aqueous [Hg(C3H4N2)(H2O)5]²⁺, distorted octahedral, singlet, ligand bound by 1 ring N, protonated at ring N; ligand, in any protonation state: imidazole; ωB97M-V/SMD//B3LYP-D4 with no outer waters; WBI between Hg and the donor N atom in the ligand ring: 0.36; Hg–O_w Wiberg bond index (min): 0.06; WBI_max(Hg–OH₂): 0.19